Simulation summary

With HSE06 ΔSCF on r²SCAN+rVV10 geometries, we obtain for a C atom (bonded to O and Mo; one of 5 alike) of intact adsorbed Mo(CO)6 on bare monoclinic ZrO2(-111) (coverage 0.75 per nm²) (remark: not checked against measurements) a core-level C 1s binding-energy shift (relative to C bonded to O and Mo in gaseous hexacarbonylmolybdenum) of -1.34 eV.